DFT results

formula & symmetry & system & theory & remark & formation energy per atom [eV per atom] & measured \\
\hline
tetragonal Rh6YLaB2 & P4/mmm & - & DFT-PBE & - & -0.7 & - \\
monoclinic PtZrS2Se2 & Pm & ultrathin sheet, thickness 1 layer & MS2 & doubtful: it includes the strain energy of another functional's geometry & -0.9 & - \\
monoclinic MoWTe4 & Pm & - & PBE+D3(BJ) & - & -0.2 & - \\
trigonal MgBaNa2N2O8 & P-3 & - & DFT-PBE & - & -1.2 & - \\
monoclinic CrVP2Se8 & C2 & ultrathin sheet, thickness 1 layer & SevenNet-l3i5 (machine-learned potential) & doubtful: it includes the strain energy of another functional's geometry & -0.3 & - \\
3R-WS2 & R3m & - & DFT (LDA) & doubtful: it includes the strain energy of another functional's geometry & -1.0 & WS2 (hexagonal, P63/mmc): formation enthalpy = -0.8962 eV/atom (298 K) \\
tetragonal TiZrSr2O6 & I4/m & - & DFT-PBEsol & - & -3.3 & - \\
Cu3Al & P21/m & - & DFT-PBEsol & - & -0.1 & Cu3Al (phase not stated): formation enthalpy = -16.8 kcal/mol (298 K) \\
PdPtNi2Ge2Si2 & Pm & - & DFT-PBEsol & - & -0.5 & - \\
orthorhombic Ti2Ag4KCs3Te8 & Amm2 & - & PET-OMat-S+D3(BJ) (machine-learned potential) & - & -0.7 & - \\
tetragonal NbTiSr2O6 & P4/mmm & - & rSCAN & doubtful: it includes the strain energy of another functional's geometry & -3.3 & - \\
orthorhombic GaInAsP & Pmn2_1 & - & PET-MAD-S 1.6 (machine-learned potential) & - & -0.4 & - \\
BN & P-6m2 & - & rVV10 & - & -1.3 & BN (hexagonal, P63/mmc): formation enthalpy = -252.3 kJ/mol (300 K) \\
rhombohedral Al2CS & R3m & - & DFT-PBE & doubtful: it includes the strain energy of another functional's geometry & 0.0 & - \\
Y2TaNbO8 & C2 & - & DFT (r2SCAN) & - & -3.6 & - \\
monoclinic Ti2Cl3IBr2 & Pm & - & PBE+D3(BJ) & - & -1.5 & - \\